DFT results

low-density a-InGaZnO₄ model with ρ = 5.24 g·cm⁻³, O atom (bonded to 2 In and 1 Ga; 1.78 Å from the defect) at interstitial H (charge +1; as a hydroxyl; nearest metals In at 2.6 Å, In at 2.6 Å, In at 2.9 Å, Ga at 3.1 Å and In at 3.1 Å) / r²SCAN (remark: not checked against measurements; a learned potential made the glass; without the cell's charged background, about 0.2 eV higher per unit of positive charge; with the core hole its sign may differ) / initial-state O 1s binding energy relative to the average for oxygen in the defect-free film: 0.17 eV / initial-state ΔBE(O 1s) vs. the same atom without the defect: 0.30 eV